{"compound": "bare RuAl(110)", "system": "ordered monolayer of the sulfonic acid C10H5F17O3S (R-SO3H → RSO3* + ½ H2, R = 1H,1H,2H,2H-perfluorodecyl), 3.19 molecules per nm², 2 per cell", "method": "rev-vdW-DF2", "remark": "not checked against measurements; r2SCAN+rVV10's magnetism here may be an artefact", "grafting energy per molecule from the vapour onto the ungrafted surface (favourable when negative) [eV]": -2.37, "reaction energy per unit area relative to the uncoated surface and gas-phase molecules (negative = favorable) [eV/nm²]": -7.6, "surface work function prior to functionalisation [eV]": 4.97}
{"compound": "wurtzite AlN", "space_group": "P63mc", "system": "Na on Al's site, charge +1, spin 3/2, about C3v symmetry, nucleus: N with 3 Al at 1.86 Å and 1 Na at 2.22 Å, 3.49 Å from the atom with the most spin", "method": "HSE06", "¹⁴N principal hyperfine coupling constant (smallest in magnitude) [MHz]": -0.32, "¹⁴N A-tensor eigenvalue of intermediate magnitude [MHz]": -0.32, "largest-magnitude principal value of the ¹⁴N hyperfine tensor [MHz]": 13.8, "core spin-polarisation contribution to the ¹⁴N Fermi contact term [MHz]": -4.91}
{"compound": "hydroxylated wurtzite ZnO(0001), with 5.6 bridging OH per nm²", "system": "ordered monolayer of the aminosilane C16H37NSi (O-H* + R-SiMe2(NMe2) → O-SiMe2R* + HNMe2, R = dodecyl)", "method": "BEEF-vdW on rev-vdW-DF2 geometries", "remark": "not checked against measurements; the polar slab has an unscreened field; a small difference, which magnifies errors", "incremental reaction energy per added molecule (2.22 → 2.77 nm⁻², negative if exothermic) [eV]": -1.6}
{"compound": "rutile TiO2", "system": "Ru_Ti defect, charge +1, spin 3/2, about D2h symmetry, nucleus: O with 1 Ru at 1.96 Å and 2 Ti at 1.99 Å, 1.96 Å from the atom with the most spin, mean of 2 alike", "method": "r2SCAN on HSE06 geometries", "remark": "in a test radical the isotropic part was over 25% off the all-electron value", "¹⁷O A_iso [MHz]": -2.80, "¹⁷O dipolar hyperfine coupling T (A∥ = a_iso + 2T) [MHz]": 2.59}